Simulation summary

Calculations on the reaction Hf-O + H2O → Hf-OH + H-O of one molecule with one Hf-O bond in amorphous-phase HfSiO4 (single 2.1 Å bond screened for a low-energy TS, first shell of attacked Hf: 5 O, of leaving O: 3 Hf at 97° and 108° to the bond, molecule at the site but not yet reacted) with r2SCAN+rVV10 (remark: a learned potential made the glass) yield a distance from the attacked Hf to the leaving O of 2.21 Å, a distance from the attacked Hf to the molecule's O of 2.18 Å, a distance from the molecule's O to the transferred H of 0.97 Å and a distance from the leaving O to the transferred H of 2.23 Å.